Ba2CuAu6In (C2/m); r²SCAN; resistivity times mean free path along worst axis 45.3 ×10⁻¹⁶ Ω m²
PtLi₂I₆ (R3̄); r²SCAN+rVV10; nearest neighbours (Pt–I) 2.70 Å; nearest neighbours (Li–I) 2.91 Å
NdTaO4 (P2/c); r²SCAN; nearest neighbours (Ta–O) 1.87 Å; nearest neighbours (Nd–O) 2.39 Å
V₃Sr₅O₁₂F (P6₃/m); r²SCAN; shear modulus 34.3 GPa; Young's modulus 89.4 GPa; Poisson ratio 0.30; density 4.13 g/cm³; hydrostatic bulk modulus 75.6 GPa; universal anisotropy index 0.16 [measured: Young's modulus 120 GPa (single crystal)]
TlN₂O₆ (P1); r²SCAN; elastic constant (C44) 9.6 GPa; elastic constant (C55) 5.0 GPa; elastic constant (C66) 5.1 GPa; elastic constant (C14) -2.6 GPa; elastic constant (C15) -0.6 GPa; elastic constant (C16) 1.8 GPa
AlPt₄MgSc₂ (P4/mmm); r²SCAN; states at Fermi level with spin-orbit coupling 0.36 per eV per atom; cohesive energy with spin-orbit coupling 5.37 eV/atom
AlTiPd₂ (P4/mmm); r²SCAN; field gradient Vzz (Ti) 0.33 ×10²¹ V/m²; field gradient's asymmetry (Ti) 0.00; quadrupole coupling size (Ti) 2.00 MHz; highest NQR line (Ti) 0.428 MHz; field gradient Vzz (Al) -0.03 ×10²¹ V/m²
Cu₁₀MgY (Pmmm); r²SCAN; mean Bader basin volume (Y) 15.1 Å³; mean Bader basin volume (Mg) 6.7 Å³; mean Bader basin volume (Cu) 14.7 Å³
Ca4CuAl3 (Pmm2); r²SCAN; reflectance (450 nm) 59 %; reflectance (550 nm) 57 %; reflectance (633 nm) 60 %; reflectance (650 nm) 62 %
Mn₇BiO₁₂ (Cm); r²SCAN+U; log moment slope with log volume 0.09; hydrostatic bulk modulus 166 GPa
Co₇Fe (Immm); r²SCAN; states at the Fermi level 0.83 per eV per atom
TlInPuCl6 (Pc); r²SCAN+U; net moment 0.44 μB per atom